Computed values

With r2SCAN, we obtain for the (10-10) surface plane of hexagonal Sc3Cu3SiGe2 (P-62m) (22.2 Å film) a D(E) averaged from about 0.2 eV below to about 0.2 eV above EF of 0.225 states/eV per atom.